{"formula": "orthorhombic Sc₃Ga₂Al₃P₈", "sg": "Cmm2", "case": "+1.6% equibiaxial strain in (001), other strain components zero", "xc": "r²SCAN", "calculated minimum direct band gap [eV]": 1.215}
{"formula": "monoclinic PdAu₂", "sg": "C2/m", "case": "-1.2% uniaxial strain parallel to [010]", "xc": "GGA-PBEsol", "calculated E_gap [eV]": 0.00}
{"formula": "monoclinic La₃YSc₂O₆", "sg": "C2/m", "case": "-0.5% uniaxial strain parallel to [001]", "xc": "GGA-PBEsol", "average DOS within approximately ±0.4 eV of the Fermi level [states/eV per atom]": 0.334, "E_strain [meV per atom]": 0.221, "σ (uniaxial, tension positive) [GPa]": -0.692}
{"formula": "tetragonal VRuCoAl", "sg": "P4mm", "xc": "PET-OMat-S (machine-learned potential)", "elastic constant C44 [GPa]": 105.4, "ν_VRH": 0.285, "longitudinal acoustic velocity (polycrystalline average) [km/s]": 6.542, "polycrystalline shear wave velocity [km/s]": 3.585, "θ_D from elastic constants [K]": 509.1}